Calculated properties

[r2SCAN on r2SCAN+rVV10 geometries] bare m-HfO2(001) surface, In atom (bonded to 3 C, and to O of the surface) of intact adsorbed InMe3, surface coverage 0.95 nm⁻² (remark: the surface is metastable, as it has a lower form): net Bader charge of the indium atom in the ground state = 1.34 e, Bader charge on In in the core-hole state, including the charge of the hole = 1.73 e, Bader electrons gained by the adsorbate upon core-hole creation (overestimates the charge transfer) = 0.19
[r²SCAN] added In atom in a-Pd80Si20, geometry-optimized from the largest cavities, site average (remark: a learned potential made the glass): Bader partial charge of indium at the transition state of the lowest-activation-energy hop = 0.81 e, atoms-in-molecules (AIM) volume of In at the saddle of the easiest diffusion jump = 15.4 Å³, atomic magnetic moment of In at the saddle of the minimum-barrier hop = 0 μ_B, shortest interatomic distance to In at the saddle point of the minimum-barrier jump = 2.56 Å
[r²SCAN] bixbyite In2O3 (Ia-3), Ga on In's site next to Ti on In's site, charge +1, on the In site with 6 O at 2.13 to 2.23 Å: Bader charge on a single In atom at 4.8 Å from the defect centre = 1.93 e